First-principles data

| compound | symmetry | system | theory | remark | electron effective mass m* [m_0] |
|---|---|---|---|---|---|
| La2TaNbO8 | P2, no. 3 | +1% uniaxial strain along [001], other dimensions held | PBEsol | - | 2.30 |
| cation-ordered wurtzite Zn3WN4 | - | -3.6% biaxial strain in the (100) plane | PBEsol | doubtful | 1.38 |